Simulation summary

Within r²SCAN, an extra Ru atom in amorphous La2O3 (charge +2, mean over cells' lowest sites) (remark: a learned potential made the glass) is found to have a net atomic charge of Ru from Bader analysis of 0.95 e and a net magnetic moment (spin) of 2 μ_B.
Within r²SCAN, a Zn atom (neighbours O at 1.88, 1.93 and 1.95 Å; H at 1.74 Å; nearest metal Zn at 2.92 Å; 1.74 Å from the defect) at interstitial H (charge 0; as H on metal; nearest metals Zn at 1.7 Å, Zn at 1.7 Å, Zn at 2.4 Å, Zn at 2.5 Å and Zn at 2.9 Å) in amorphous In-Zn-O with In:Zn = 1:5 (remark: a learned potential made the glass; the structure isn't a minimum in HSE06; this form is never the stable one in HSE06) is found to have a s-projected atomic spin population (PAW sphere) of -0.007 electrons, an α minus β p-electron population in the atom's PAW sphere of 0.014 electrons and a nd↑ − nd↓ in the atom's PAW sphere of 0.047 electrons.
Within RPBE ΔSCF on r²SCAN+rVV10 geometries, a C atom (in C3NiO3; bonded to O and Ni; one of 2 alike) of reacted Ni(CO)4 (split into C3NiO3 (on Ni and Si) and CO (on Ni)) on clean (010) face of orthorhombic NiSi (Pnma, shortest axis b) (θ = 0.89 nm⁻²) (remark: its lab check passed, but had no case like this; the thin slab distorts; the surface is metastable, as it has a lower form; other products may be lower) is found to have a BE(C 1s) relative to the Fermi edge with single-line experimental calibration of 286.05 eV.
dual cation-doped m-ZrO₂ (P21/c) with Ga on 6.25% and Sc on 6.25% of cation sites and charge-compensating vacancies on 3.12% of O sites (zero external stress, random alloy modelled by one Zr₂₈Ga₂Sc₂O₆₂ SQS) was studied in r²SCAN (remark: not checked against measurements), where its min(apc, bpc, cpc) equals 5.162 Å, its intermediate pseudocubic lattice parameter equals 5.187 Å and its long-axis lattice parameter of the pseudocubic cell equals 5.313 Å.
(111) cleavage through a layer of interstitial H in Si in Fd3̄m, #227 (H areal density 3.9 nm⁻², i.e. 1 per 2 in-plane primitive cells, uncharged cell, interlayer spacing 2.36 Å at the cut) was studied in HSE06 on r²SCAN geometries (remark: not checked against measurements; may depend on the slab's thickness; less certain, as the guest may lift the face's reconstruction), where its segregation energy per H atom from the bulk to the relaxed fracture surface (negative for an embrittler) equals -2.83 eV, its relative change in relaxed W_sep vs. the pure crystal equals -57.7 % and its energy per unit cross-sectional area to cleave into two relaxed surfaces equals 1.293 J m⁻².
Within harmonic transition-state theory on rev-vdW-DF2, the reaction CHCCHO* → CHCCO* + H* on Cu(111) (remark: this method missed its lab check on barriers) is found to have a base-10 logarithm of the forward reaction rate constant in s⁻¹ at 200 °C of 2.6, a base-10 logarithm of the forward reaction rate constant in s⁻¹ at 300 °C of 4.6, a base-10 logarithm of the forward reaction rate constant in s⁻¹ at 400 °C of 5.9, a log10 of the reverse reaction rate per site in s⁻¹ at unit coverages and 300 °C of 6.3 and a log10 of the reaction probability per gas-surface collision at 300 °C of 0.0.
the aqueous cleavage of the Si-N bond of Si(NH2)2F-NHSiH3 (a cluster model of silicon nitride) by water (helped by F⁻) (3 further explicit waters, etchant at 1 mol/L, an alternative to the lowest path found, associative path) was studied in ωB97M-V/SMD//B3LYP-D4 (remark: this method missed its lab check; ωB97M-V's Si-N barriers are far below those from measured etch rates), where its Gibbs free energy barrier at 25 °C (largest rise from the reactants or any preceding minimum) equals 75.9 kJ mol⁻¹.
Within r²SCAN+rVV10, a single Au adatom on Al(111) is found to have a place-exchange energy with a surface atom of 0.197 eV.